PBE0-D3(BJ)//ωB97X-D3(BJ) run on gas-phase dissociative electron attachment e⁻ + MoO2(OMe)2 → MoO(OMe)2⁻ + O (remark: not checked against measurements) finished: thermodynamic threshold energy at 0 K = 5.49 eV
r²SCAN-D4//ωB97X-D3(BJ) run on the gas-phase dissociative electron attachment e⁻ + HfCp2Me → HfCp2 + CH3⁻ (remark: not checked against measurements; a ground state's spin is unsure) finished: thermodynamic threshold energy at 0 K = 3.12 eV
B2GP-PLYP-D3(BJ)//ωB97X-D3(BJ) run on gas-phase dissociative ionization e⁻ + WF5(NEtMe) → WF4(NEtMe) + F⁺ + 2 e⁻ (remark: not checked against measurements) finished: thermodynamic threshold energy at 0 K = 21.90 eV
CCSD(T)//ωB97X-D3(BJ) run on gas-phase dissociative electron attachment e⁻ + MgCl(OMe) → MgCl + OCH3⁻ (remark: not checked against measurements) finished: thermodynamic threshold energy at 0 K = 2.62 eV
B2GP-PLYP-D3(BJ)//ωB97X-D3(BJ) run on the gas-phase ion-pair formation e⁻ + GaMe3(PH3) → GaMe2(PH3)⁺ + CH3⁻ + e⁻ (remark: not checked against measurements) finished: thermodynamic threshold energy at 0 K = 8.39 eV
PBE0-D3(BJ)//ωB97X-D3(BJ) run on the gas-phase dissociative ionization e⁻ + SnMe(NMe2)2 → Sn(NMe2)2⁺ + CH3 + 2 e⁻ (remark: not checked against measurements) finished: thermodynamic threshold energy at 0 K = 7.95 eV
B2GP-PLYP-D3(BJ)//ωB97X-D3(BJ) run on gas-phase dissociative electron attachment e⁻ + GeH(NMe2)2 → GeH(NMe2) + NMe2⁻ (remark: not checked against measurements) finished: thermodynamic threshold energy at 0 K = 0.83 eV
CCSD(T)//ωB97X-D3(BJ) run on the gas-phase ion-pair formation e⁻ + AsO(OH) → AsO⁺ + OH⁻ + e⁻ (remark: not checked against measurements) finished: thermodynamic threshold energy at 0 K = 10.43 eV
B2GP-PLYP-D3(BJ)//ωB97X-D3(BJ) run on the gas-phase dissociative electron attachment e⁻ + Si(NMe2)3(OH) → Si(NMe2)2(OH)⁻ + NMe2 (remark: not checked against measurements) finished: thermodynamic threshold energy at 0 K = 3.25 eV
B2GP-PLYP-D3(BJ)//ωB97X-D3(BJ) run on the gas-phase dissociative ionization e⁻ + SiMe(NH2) → SiMe⁺ + NH2 + 2 e⁻ (remark: not checked against measurements) finished: thermodynamic threshold energy at 0 K = 11.42 eV
r²SCAN-D4//ωB97X-D3(BJ) run on gas-phase ion-pair formation e⁻ + SiMe2(NMe2)2 → SiMe(NMe2)2⁺ + CH3⁻ + e⁻ (remark: not checked against measurements) finished: thermodynamic threshold energy at 0 K = 8.93 eV
PBE0-D3(BJ)//ωB97X-D3(BJ) run on the gas-phase ion-pair formation e⁻ + FeF2(CO)4 → FeF2(CO)3⁻ + CO⁺ + e⁻ (remark: not checked against measurements; a ground state's spin is unsure) finished: thermodynamic threshold energy at 0 K = 12.00 eV